Calculated properties

Crystal & Symmetry & System & Functional & Remark & Result \\
\hline
cubic Ga$_3$Hf$_3$C & Fd$\bar{3}$m & (111) surface plane & r2SCAN & - & surface energy 1.46 J/m2 \\
tetragonal Cu$_2$Sc & I4/mmm & - & r2SCAN & - & electrical resistivity due to phonon scattering at 300 K in the direction of highest conductivity (r²SCAN plus any spin-orbit coupling correction) 11.95 μΩ cm \\
orthorhombic Al$_4$GaSb$_5$ & Imm2 & - & derived from AMSET without the carriers' screening of phonons (r2SCAN's bands fitted to HSE06's, with spin-orbit coupling), and from the phonons' Boltzmann equation (r2SCAN+rVV10) & - & ZT_max (p-type, T = 900 K, κ$_{ph}$ scaled from 300 K) 0.33 \\
V2MoO8 & Cmm2 & - & HSE06 & - & computed band gap 2.12 eV \\
rhombohedral Ni$_4$SrO$_8$ & R$\bar{3}$m & - & Meep, on r2SCAN+U with the gap of HSE06 & - & 365 nm extinction ratio as a wire-grid polarizer 13.4 dB; pass-axis transmittance of the wire grid at 365 nm 77 % \\
tetragonal CoZr$_2$ & I4/mcm & (332) surface plane & r2SCAN & - & surface energy 1.92 J/m2 \\
rhombohedral CuBiP$_2$Te$_6$ & R$\bar{3}$ & gap: HSE06, wavelength: 589, thickness: 500 & r2SCAN+rVV10 & - & computed Kane energy E$_P$ of the lowest direct interband transition 0.00 eV \\
hexagonal MoZrN$_2$ & P6$_3$/mmc & - & r2SCAN & - & bulk modulus B 292 GPa \\
CrZrTe4 & P2/m & - & r2SCAN+rVV10 & - & density 6.33 g/cc; energy above the convex hull of competing phases 51 meV/atom; atomisation energy per atom 3.97 eV per atom; DOS(E$_F$) 0.38 per eV per atom \\
trigonal Sb$_4$SiSe$_4$ & P$\bar{3}$m1 & - & Meep, on r2SCAN+D4 & - & 193 nm extinction ratio as a wire-grid polarizer 7.5 dB; pass-axis transmittance of the wire grid at 193 nm 22 % \\
tetragonal AlSr$_3$O$_4$F & I4/mcm & - & r2SCAN+rVV10 & - & bulk modulus B 104 GPa \\
monoclinic TiMnSm$_2$O$_6$ & P2$_1$/c & - & r2SCAN+U & - & bulk modulus B 173 GPa \\
tetragonal Al$_4$Ga$_4$Mn$_4$Y & I4/mmm & - & PBEsol & - & mean current spin polarization ⟨P⟩ (e-ph scattering only) 21 %; maximum spin polarization of the phonon-limited current over all directions 23 %; absolute value of the average spin polarisation of the phonon-limited current 21 %; phonon-limited resistivity along the most conductive direction at 300 K 40.47 μΩ cm \\
orthorhombic NaSi$_2$N$_3$ & Cmc2$_1$ & - & HSE06 & - & computed min. direct gap 5.83 eV \\
rhombohedral Au$_2$Pd$_{15}$La$_2$ & R$\bar{3}$m & - & r2SCAN & - & atomic volume 17.4 Å³ per atom \\
H-type lanthanum disilicate & - & - & r2SCAN & - & E$_f$ -3.49 eV per atom \\
Zn5SeS4 & I-4 & (312) surface & r2SCAN+rVV10 & - & surface energy 0.66 J/m2 \\
monoclinic CoCu$_2$SiO$_5$ & C2/c & temperature: 300 & r2SCAN+U & without scattering by spins & phonon thermal conductivity κ$_{ph}$ in the direction where it is highest, from the Boltzmann equation with r2SCAN+U at 300 K 2.63 W/(m K); directionally averaged isotopically pure lattice thermal conductivity κ$_{lat}$ at 300 K from the Boltzmann transport equation with r²SCAN+U 1.85 W/(m K); a-axis lattice thermal conductivity κ$_{lat}$ at 300 K (r2SCAN+U, phonon BTE) 1.64 W/(m K); lattice thermal conductivity along the b axis at 300 K (BTE, r2SCAN+U) 1.30 W/(m K); κ$_L$ along c at 300 K (r2SCAN+U, phonon BTE) 2.57 W/(m K) \\
monoclinic Mg$_2$Ge$_3$O$_8$ & C2/m & - & HSE06 & - & bulk modulus calculated with the HSE06 hybrid functional 162 GPa; G$_{HSE06}$ 68 GPa; E (HSE06) 178.6 GPa \\
monoclinic ZnAgCa & C2/m & (001) surface plane & r2SCAN & - & WF 2.89 eV \\
triclinic TaNiO$_3$ & P$\bar{1}$ & - & r2SCAN+U & - & shear modulus 32 GPa; Young's modulus (Y) 87 GPa \\
cubic Tc$_2$TiSb & Fm$\bar{3}$m & - & r2SCAN & - & atomic volume 15.6 Å³ per atom \\
monoclinic Zn$_2$HgSe$_3$ & Cc & - & Boltzmann equation in r2SCAN & - & coherence fraction κ$_C$/(κ$_P$ + κ$_C$) at 300 K from r2SCAN BTE calculations 8.85 %; highest-to-lowest directional ratio of lattice thermal conductivity κ$_l$ at 300 K obtained by solving the BTE with r2SCAN force constants 1.30; lattice thermal conductivity along the least conductive direction at 300 K (BTE, r2SCAN) 1.36 W/(m K); average phonon linewidth-to-frequency ratio at 300 K from the Boltzmann transport equation with r2SCAN 3.26 %; r²SCAN-calculated mean κ$_{ph}$ at 300 K 1.59 W/(m K) \\
NaLi2ErI6 & C2 & - & r2SCAN+rVV10 & - & density 4.66 g/cc; energy above the convex hull of competing phases 5 meV/atom \\